Computed values

Formula; Space group; System; Method; Result
Ag3Br2I; I4/mmm; (110) surface, 11.6 Å film; DFT-PBEsol; CBM depth below vacuum 4.3 eV
monoclinic In₃Al₂P₂As₃; Cm; S substituting for As (next to 3 Al and 1 In), with 16.7% sulfur; PBEsol+D3(BJ); "computed largest eigenvalue gap in the neighborhood of the Fermi level 0.564 eV; computed ε(lowest unoccupied) − ε(highest occupied) 0.000 eV"